{"formula": "amorphous-phase InGaZnO₄", "case": "Ga atom (bonded to 4 O; 3.22 Å from the defect) at an O vacancy holding one H (charge -1; as H on metal; the missing O was bonded to 2 In, 1 Ga and 1 Zn; nearest metals In at 2.1 Å, Ga at 2.1 Å, Zn at 2.2 Å, In at 2.3 Å and Zn at 3.3 Å)", "xc": "LAK on r2SCAN geometries", "remark": "such values missed their lab check; a learned potential made the glass; it may ionize in a larger cell; metals trap two of the electrons, and in HSE06 such forms are almost never as stable as charge +1", "C_Q(⁷¹Ga) [MHz]": -20.2}